When Zn2Ga2S5 [#1] is calculated with HSE, the theoretical band gap is 3.0 eV.
When Ta3W2Sb [#129] is calculated with r2SCAN+rVV10, the net magnetic moment is 0.0 μB per atom.
We ran r2SCANh on Y7Al16NbN24 [#6] (remark: the magnetic order is undecided) and found that its net magnetic moment is 0.0 μB per atom.
We ran r²SCAN on CsRbPt [#194] and found that its electronic permittivity by r2SCAN is 6.34.
We ran r2SCANh on Cd7InP16 [#1] and found that its volume is 23 Å³ per atom.
When a (211) slab of Heusler Rh2TiSn is calculated with r²SCAN, the work function is 4.2 eV.
When LuUO4 [#123] is calculated with HSE, the theoretical least direct gap is 2.51 eV.
We ran r²SCAN on LaRuInH2 [#194] and found that its shear modulus is 14 GPa and its Young's modulus is 39 GPa.
When a (01-3) slab of Ti5N4 [#2] is calculated with r²SCAN, the surface energy is 1.7 J/m².
When InGa3Se5 [I212121] is calculated with r2SCAN+rVV10, the bulk modulus is 36 GPa.
When PbTe2O7 [#19] is calculated with r2SCAN+U, the net magnetic moment is 0.0 μB per atom.
When Ta7Al [#229] is calculated with GGA-PBEsol, the bulk modulus is 200 GPa.